Simulation summary

formula; system; theory; remark; result
amorphous-phase InGaZnO4; Ga atom (bonded to 5 O at 1.84 to 2.02 Å), pristine, quenched model 4; r²SCAN; "such values missed their lab check; a learned potential made the glass"; "quadrupole coupling C_Q of ⁷¹Ga -14.9 MHz; field-gradient asymmetry η 0.74"
an isolated pair of neutral H and He atoms; lowest electronic state found, relative to the separate atoms; scalar-relativistic PBE0; not checked against measurements; "interaction energy (1.2 Å apart) 1.068 eV; interaction energy (1.3 Å apart) 0.800 eV; interaction energy (1.4 Å apart) 0.597 eV; interaction energy (1.5 Å apart) 0.443 eV; interaction energy (1.6 Å apart) 0.327 eV; interaction energy (1.8 Å apart) 0.175 eV"
gaseous [VMe4]2; -; PBE0-D3(BJ); a ground state's spin is unsure; energy of the triplet relative to the singlet 0.0 kJ/mol
polar orthorhombic (Pca21) Hf0.5Zr0.5O2 with Ga on 12.5% of the cation sites and Nb on 12.5% of the cation sites; stress-free, one quasi-random Hf12Zr12Ga4Nb4O64 cell, single domain, axis 1 the long one and 3 along the polarization as counted from fluorite; DFT-LDA; "not checked against measurements; uncertain, as one strain is very soft"; "piezoelectric constant d31 -6.0 pm/V; piezoelectric constant d32 -2.7 pm/V; piezoelectric constant d15 -5.2 pm/V; piezoelectric constant d24 13.6 pm/V"